First-principles data

When HCOO* → HCO* + O* on Cu(111) is calculated with rev-vdW-DF2 (remark: this method missed its lab check), the reaction barrier measured from the adsorbed reactant is 1.98 eV.